transition-state theory on ωB97M-V//r2SCAN+rVV10 run on methylated amorphous SiO2 (a model of SiOCH), with 2.8 Si-CH3 and 1.4 OH per nm², carrying the product of O-H* + Ru(PhEt)(Et-chd) → O-Ru(PhEt)(Et-chd·H)*, H2 adsorbed, 1.45 nm² cell, gas at 10 Pa (remark: not checked against measurements; one patch of a glass that a learned potential made; the slab may have a lower form) finished: log10 of the equilibrium fractional coverage by the intact molecule, ignoring reactions (250 °C) = -6.7